PBEsol on r2SCAN geometries predicts that Ca migration by the vacancy mechanism in Ti3SiC2 (P63/mmc) (on Si's site, paired with a vacancy of Si) (remark: not checked against measurements) has a solute-vacancy binding energy (positive if they attract) of -0.08 eV.
RPBE on r2SCAN geometries predicts that platinum diffusing by the vacancy mechanism in AlMo₃ (Pm3̄n) (on the Mo sublattice, in a pair with one Mo vacancy) (remark: not checked against measurements) has a solute-vacancy binding energy (positive if they attract) of 0.94 eV.
optB86b-vdW on r2SCAN geometries predicts that cobalt diffusing by the vacancy mechanism in Ni₂Si (Pnma) (at a Ni lattice site with a paired Ni vacancy, cell axes ordered b < a < c) (remark: not checked against measurements) has a solute-vacancy binding energy (positive if they attract) of 0.01 eV.
RPBE on r2SCAN geometries gives niobium diffusing by the vacancy mechanism in MoP (P6̄m2) (on the Mo sublattice, in a pair with one Mo vacancy) (remark: not checked against measurements; a structure wasn't relaxed in its final electronic state) a solute-vacancy binding energy (positive if they attract) of 0.01 eV.
optB86b-vdW on r2SCAN geometries gives palladium diffusing by the vacancy mechanism in CHf (Fm3̄m) (on the Hf sublattice, in a pair with one Hf vacancy) (remark: not checked against measurements) a solute-vacancy binding energy (positive if they attract) of 2.19 eV.
optB86b-vdW on r2SCAN geometries gives bismuth diffusing by the vacancy mechanism in NbSi₂ (P6₂22) (on the Si sublattice, in a pair with one Si vacancy) (remark: not checked against measurements) a solute-vacancy binding energy (positive if they attract) of 0.88 eV.